{"formula": "cubic MgGa3", "sg": "Pm-3m, #221", "xc": "r2SCAN+SOC", "cell volume per atom [Å^3/atom]": 17.7}